DFT results

Q: What does r2SCAN+rVV10 give for a Sn atom (bonded to 4 N) of intact adsorbed Sn(NMe2)4 on F-terminated α-cristobalite SiO<sub>2</sub>(101) (4.9 F/nm²) (adsorbed at an areal density of 0.61/nm²)?
A: The shortest Sn–N bond length is 2.01 Å, the longest Sn–N bond length is 2.16 Å and the height along the surface normal, measured from the adsorbate-free slab's topmost heavy atom is 2.1 Å.